Calculated properties

A 2D form of FeSe (iron selenide) [P4/nmm] (3 layers) was studied in GGA-PBE (remark: doubtful), where its density of states within about 0.2 eV of the Fermi energy equals 0.741 states/eV per atom.